Computed values

| Crystal | System | Method | Result |
|---|---|---|---|
| gas-phase reaction Ir(C5Me5)(chd) + NH3 → Ir(NH2)(chd) + C5Me5H | chd: 1,3-cyclohexadiene | PBE0-D3(BJ) | magnitude of the imaginary vibrational frequency at the first-order saddle point 1104 cm^-1; interatomic distance between nitrogen and hydrogen in the transition state, for the bond that breaks 1.380 Å; interatomic distance between iridium and carbon in the transition state, for the bond that breaks 2.942 Å; length of the incipient C-H bond at the first-order saddle point 1.310 Å; length of the incipient Ir-N bond at the first-order saddle point 2.058 Å |
| the gas-phase reaction V(NEt2)4 + NH3 → V(NH2)(NEt2)3 + HNEt2 | - | PBE0-D3(BJ) | magnitude of the imaginary vibrational frequency at the first-order saddle point 1094 cm^-1; interatomic distance between nitrogen and hydrogen in the transition state, for the bond that breaks 1.327 Å; interatomic distance between vanadium and nitrogen in the transition state, for the bond that breaks 2.157 Å; length of the incipient N-H bond at the first-order saddle point 1.240 Å; length of the incipient V-N bond at the first-order saddle point 2.210 Å |
| the gas-phase reaction BMe2(iPr) → BHMe2 + propene | - | PBE0-D3(BJ) | magnitude of the imaginary vibrational frequency at the first-order saddle point 227 cm^-1; interatomic distance between carbon and hydrogen in the transition state, for the bond that breaks 1.863 Å; interatomic distance between boron and carbon in the transition state, for the bond that breaks 1.891 Å; length of the incipient B-H bond at the first-order saddle point 1.233 Å |
| the gas-phase reaction La(OMe)3 + H2O → La(OH)(OMe)2 + MeOH | - | PBE0-D3(BJ) | magnitude of the imaginary vibrational frequency at the first-order saddle point 734 cm^-1; interatomic distance between oxygen and hydrogen in the transition state, for the bond that breaks 1.212 Å; interatomic distance between lanthanum and oxygen in the transition state, for the bond that breaks 2.410 Å; length of the incipient O-H bond at the first-order saddle point 1.209 Å; length of the incipient La-O bond at the first-order saddle point 2.443 Å |